Computed values

BLYP predicts that Cs2LiIrO6 (Fm-3m) (remark: doubtful: it includes the strain energy of another functional's geometry) has a formation energy of -1.05 eV/atom.

MS2 gives intermetallic LaPdBi2 (#129) a density of states N(E) averaged over approximately EF ± 0.2 eV of 0.619 states/eV per atom.

HISS gives zirconium palladium hydride (Zr2PdH2) (#139) (remark: doubtful: it relaxed to a cell whose proportions differ from the given one's by over 8%) a calculated VBM–CBM gap of 0.00 eV.

r2SCAN meta-GGA predicts that BaMgAg2Al (I-4m2) has a cell parameter a of 4.532 Å, a c of 12.20 Å, a calculated density of 5.360 g/cc and a mean nearest-neighbour (NN) spacing of 2.904 Å.

r2SCAN meta-GGA gives AlB2P2As (#44) (biaxially strained by +1% in the (100) plane) (remark: without LO-TO splitting) an ω_max(Γ) of 702 1/cm.

DFT (PBEsol) predicts that rubidium mercury selenide (Rb2HgSe) (#225) has an effective mass of electrons of 0.34 m_e.

PET-OMAD-S (machine-learned potential) predicts that Sr2Lu2Cu2SeS5 (#8) has a vt (polycrystal) of 2.389 km/s and a θD^el of 287.6 K.

MACE-MPA-0 (machine-learned potential) gives intermetallic NiRh3Al6 (#38) (remark: doubtful: the cell and its end members may not have kept one structure) a mixing enthalpy with respect to I4/mmm Ni2Al3 and I4/mmm Rh2Al3 of 9.809 meV/atom.

r2SCAN meta-GGA predicts that intermetallic SrCa2Al (#99) has a formation energy of -0.09 eV/atom.

In experiments on unstrained V2O5 (Pmmn), the static permittivity is 13.8. r2SCAN+D3(BJ)-ATM gives shcherbinaite (divanadium pentoxide) (applied [010]–[100] shear of +1.5%) an εs of 17.3.

optB88-vdW predicts that CuSc3As2Te2 (#115) has a hole effective mass mh* harmonically averaged over directions of 0.875 m_e.

DFT (PBEsol) gives intermetallic Mg2HfZrCu4 (#123) a C33 of 163.4 GPa, a C44 of 72.78 GPa, a polycrystalline Poisson's ratio ν (Hill average) of 0.294, a longitudinal wave velocity of the polycrystalline aggregate of 4.941 km/s, a vt (polycrystal) of 2.669 km/s and a θD^el of 355.3 K.

DFT-LDA gives GaBr2I (#194) (biaxially strained by -1.5% in the (11-20) plane) (remark: doubtful: it relaxed to a cell whose proportions differ from the given one's by over 8%) an elastic strain energy of 1.222 meV/atom and a direction-averaged in-plane stress σip (positive for tension) of -0.303 GPa.

DFT (PBEsol) predicts that silver indium chloride (AgInCl4) (#82) (at a pressure of 6 GPa) has a volume of 21.9 Å³/atom.

DFT (PBEsol) predicts that strontium yttrium niobate (#12) has a frequency of the lowest Γ-point optical mode (negative values denote imaginary frequencies) of 67.41 1/cm, a direction-averaged optical dielectric constant of 4.657 and a zero-frequency electronic refractive index (directional average) of 2.158.

evGW@r2SCAN predicts that calcium tin lead telluride (Ca2SnPb3Te6) (#5) has a calculated VBM–CBM gap of 1.25 eV.